First-principles data

crystal & space group & system & functional & remark & highest zone-center phonon frequency [cm-1] \\
\hline
Cu₃V & Pm3̄m, No. 221 & - & DFT (PBEsol) & without LO-TO splitting & 259 \\
Al₇Ir₂Ni₃Pt₂ & P4/mmm, No. 123 & - & MACE-MPA-0 (machine-learned potential) & without LO-TO splitting & 367 \\
C₁₂H₄N₄S₃ & Pna2₁, No. 33 & at 3 GPa & rVV10 & without LO-TO splitting & 3162 \\
IrSbU & F4̄3m, No. 216 & - & DFT (PBEsol) & without LO-TO splitting & 151 \\
Ge₂HfTaZr₂ & P4mm, No. 99 & - & PET-OMAD-S (machine-learned potential) & without LO-TO splitting & 286 \\
Pb₂SrTe₃ & P3̄m1, No. 164 & - & PET-OMAD-S (machine-learned potential) & without LO-TO splitting & 133 \\
C₂₂H₁₄N₂ & P2₁/c, No. 14 & at 3 GPa & HSE06+D3(BJ) & without LO-TO splitting & 3599 \\
BiCl₆InNa₂ & R3, No. 146 & - & PET-OMat-S (machine-learned potential) & without LO-TO splitting & 237 \\